Calculations on tetragonal Bi₂SnGa₂ [I4/mmm, tetragonal] with r²SCAN yield a density of states within about 0.2 eV of the Fermi level of 0.436 states/eV per atom.